Within transition-state theory on r2SCAN+rVV10 (no better than guessing on published processes), the initial uptake of Mo(CO)6 with no inhibitor on Si(100)-(2×1), with one OH and one H on each dimer, and every OH on the same side of the row versus amorphous SiO2 with 4.1 OH per nm² (10 Pa precursor partial pressure) (remark: this method missed its lab check on sticking probabilities; first steps on ideal surfaces, not a film's selectivity; one patch of a glass that a learned potential made; the slab has a lower form; this approach missed its lab check on selectivity) is found to have a log10 of the uptake rate on hydroxylated Si over that on SiO2 (150 °C) of -5.3, a log10 of the uptake rate on hydroxylated Si over that on SiO2 (250 °C) of -4.2 and a log10 of the uptake rate on hydroxylated Si over that on SiO2 (350 °C) of -3.5.